Calculated properties

Mo self-diffusion along the coincidence interface of Mo(110) with two sheets of graphene, lattice-matched at 16:22 surface cells with a 6.2° twist, mismatch strain of -0.1% and -2.6% taken up by graphene by rev-vdW-DF2 (remark: the same calculation in r2SCAN missed its lab check; an idealized interface) → Mo vacancy formation energy 0.71 eV, E^f_SIA (Mo) 2.98 eV